Computed values

DFT-r2SCAN predicts that CaCuSi [P6₃/mmc] has a B0 of 69 GPa.